| compound | functional | remark | result |
|---|---|---|---|
| Ag (100)/BaHfN2 (001) | r²SCAN+rVV10 | this method failed a lab check: work of separation | ideal work of separation 0.863 J/m^2 |
| Pm-3m KMnF3(110) on F-43m GaAs(110), fit 2 | r²SCAN+rVV10 | - | ideal work of separation 0.825 J/m^2; d_min (film–substrate) 2.02 angstrom; interface dipole Δ -0.540 eV |
| Na (110)/Fe (110) | r²SCAN+rVV10 | - | ideal work of separation 1.53 J/m^2; d_min (film–substrate) 2.83 angstrom; contact potential difference Φ(film) − Φ(substrate) -2.16 eV |
| BaF2 (110)/SnO2 (110) | r²SCAN+rVV10 | - | ideal work of separation 1.09 J/m^2; d_min (film–substrate) 2.03 angstrom; interface dipole Δ -3.11 eV |
| SrTe (100)/NaI (100), lattice match 2 | r²SCAN+rVV10 | - | ideal work of separation 0.219 J/m^2; d_min (film–substrate) 3.45 angstrom; interface dipole Δ 0.190 eV |
| Im-3m Mo(100) on Fm-3m SrSe(100) | r²SCAN+rVV10 | this method failed a lab check: work of separation | ideal work of separation 1.37 J/m^2 |
| PtSi (101)/InGaAs2 (112) [zincblende (110)] | r²SCAN+rVV10 | this method failed a lab check: work of separation | ideal work of separation 1.36 J/m^2 |
| Cu (100)/CoS2 (100) | r²SCAN+rVV10 | - | ideal work of separation 1.60 J/m^2; d_min (film–substrate) 2.28 angstrom; contact potential difference Φ(film) − Φ(substrate) -0.182 eV |